Calculated properties

InGeP (space group Cm) | GGA-PBEsol | formation energy per atom 0.2 eV/atom